Mn (Fm-3m); PET-OMat-S (machine-learned potential); shear modulus (Hill average): 60.38 GPa; Young's modulus (Hill average): 142.9 GPa; elastic constant C11: 96.41 GPa; elastic constant C12: 64.60 GPa; elastic constant C44: 134.4 GPa; Poisson's ratio (Hill average): 0.183; vs experiment: Mn (I-43m): Young's modulus 195 GPa; Mn (complex cubic, I-43m): shear modulus 82.6 GPa (polycrystal); Mn (α, complex cubic, I-43m): Poisson's ratio 0.24
GaAlNP (R3m), external pressure of 2.5 GPa; r2SCAN; lowest optical phonon at the zone centre (negative if imaginary): 130.3 cm⁻¹
CoBrCl, atomically thin sheet; PBE; net moment: 1.00 μB/atom
Mg2HgZnTe4 (Cm); PBEsol; calculated smallest direct gap: 0.875 eV
ordered Ge0.5Si1.5C3 (R3m), external pressure of 1.5 GPa; rev-vdW-DF2; lattice constant a: 2.808 Å; lattice constant c: 44.13 Å; density: 3.786 g/cm³; mean distance to the nearest neighbour: 1.741 Å; shortest distance from Si to its first shell of neighbours: 1.815 Å; longest distance from Si to its first shell of neighbours: 2.379 Å
W2MoS6 (P3m1); r²SCAN+D3(BJ); volume: 17.9 Å³/atom
GaAlPAs (Pmm2), +1% biaxial strain in the (001) plane, other dimensions held; LDA; energy relative to the unstrained cell: 2.376 meV/atom; mean in-plane stress, positive in tension: 1.740 GPa
NiAs-type chromium monoantimonide, Pnma starting geometry; AM05 (remark: doubtful: it includes the strain energy of another functional's geometry); energy relative to the P63/mmc structure: 0.46 meV/atom
SiO2 (Fd-3m); rigid-ion Morse (force field); bulk modulus: 131 GPa; vs experiment: SiO2 (phase not stated): bulk modulus 38 GPa (silica)
niobium monophosphide (I4_1md); PBE; lowest optical phonon at the zone centre (negative if imaginary): 181.1 cm⁻¹
PbAl2HfO6 (I-42m); HSE06@PBE; calculated band gap: 3.71 eV
InGaSeTe (R3m), (0001)-plane biaxial strain: -2%; SevenNet-0+D3(BJ) (machine-learned potential); lowest optical phonon at the zone centre (negative if imaginary): 28.08 cm⁻¹